Simulation summary

At the r2SCAN level, Bi2AuO5 (P4/ncc) shows an optical absorption per unit volume of a small spherical particle in water between 400 and 700 nm of 6.8 μm²/μm³ and an optical absorption per unit volume of a small spherical particle in water between 700 and 1350 nm of 7.8 μm²/μm³.